{"compound": "radium strontium oxide RaSrO2", "space_group": "#129", "method": "DFT-r2SCAN", "V/N [Å^3/atom]": 20.5}